HfO2 in the tetragonal P42/nmc phase with 6.25% yttrium and 3.12% molybdenum substitution on the cation sublattice, zero pressure, one Hf29Y2MoO64 SQS by r²SCAN+rVV10 (remark: the cell is held, and may deform if free) → effective IR-active phonon frequency 180 cm^-1